When orthorhombic GaY2Zn [Immm] is calculated with DFT-PBEsol, the density of states within about 0.4 eV of the Fermi energy is 0.647 states/eV per atom and the ω_max(Γ) of the simulation cell is 191.6 cm⁻¹. We ran hybrid DFT (HSE06) on tetragonal Co5MnNi2 [I4/mmm] and found that its magnetic moment is 1.86 μ_B/atom. When ScGe2TaO6 [Amm2] is calculated with DFT (r2SCAN), the formation enthalpy is -2.47 eV/atom. We ran TM on rhombohedral ordered YIn0.5Al0.5S3 [R3] and found that its atomic volume is 22.0 Å³ per atom. We ran DFT (r2SCAN) on tetragonal AlAsNi6 [P4/mmm] and found that its phonon-limited basal-plane resistivity at 300 K is 37.64 μΩ cm, its ρph(300 K) along c is 41.00 μΩ cm, its electron-phonon coupling parameter is 0.151 and its electronic mean free path ℓ at 300 K is 6.490 nm. We ran DFT (LDA) on tetragonal Cd2Se2TeZn [I-4m2] and found that its Debye temperature from elastic constants is 199.6 K. We ran DFT-PBEsol on rhombohedral GeLu2Rh3 [R-3m] and found that its elastic stiffness constant C33 is 302.4 GPa, its elastic stiffness constant C44 is 41.34 GPa, its direction-averaged ωp is 4.391 eV, its bare in-plane plasma frequency ωp,ab is 3.299 eV, its bare c-axis plasma frequency ωp,c is 6.008 eV and its orientationally averaged ρλ figure of merit is 12.43 10⁻¹⁶ Ω m². We ran DFT-PBEsol on monoclinic I4InK2Na [P2/m] (+1.5% strain along the [010] axis, no transverse cell relaxation) (remark: without LO-TO splitting) and found that its top zone-centre optical mode is 129 cm⁻¹. We ran DFT (LDA) on Cs2Cd2SnTe4 [C2/m] and found that its atomic volume is 35.8 Å³ per atom. We ran DFT (r2SCAN) on monoclinic Ga2S2Te [Cc] (uniaxially strained by -3% along [100]) (remark: without LO-TO splitting) and found that its top zone-centre optical mode is 390 cm⁻¹. When monoclinic ordered In0.25Al0.75As0.25P0.25Sb0.5 [Cm] is calculated with LAK (remark: doubtful: it includes the strain energy of another functional's geometry), the formation enthalpy is -0.33 eV/atom. We ran DFT-PBEsol on Ra2SrWO6 [C2/m] and found that its me* is 0.70 m0. We ran hybrid DFT (HSE06) on Cs2Na2MgZnO4 [C2] (remark: doubtful: it includes the strain energy of another functional's geometry) and found that its alloy formation enthalpy from the C2/c parent compounds CsNaZnO2 and CsNaMgO2 is -2.739 meV per atom. We ran M05-2X on rhombohedral Al2C3N6 [R-3c] and found that its calculated smallest valence-to-conduction band gap at the same k-point is 7.078 eV. We ran PBEsol+DMFT on NiAu2AgIn [P3m1] and found that its largest long-lived d-shell local moment in the paramagnetic state is 0.141 Bohr magnetons, its maximum instantaneous local moment of a d shell is 0.970 Bohr magnetons and its quasiparticle mass renormalization is 1.348. When NaLi2GaI4 [I4/mmm] is calculated with DFT-PBEsol, the orientationally averaged effective hole mass (harmonic average) is 0.249 m0, the polycrystalline shear modulus in the Voigt-Reuss-Hill approximation is 11.32 GPa, the polycrystalline Young's modulus (Hill) is 28.57 GPa, the elastic stiffness constant C11 is 45.44 GPa, the elastic stiffness constant C12 is 7.14 GPa and the elastic stiffness constant C13 is 7.58 GPa.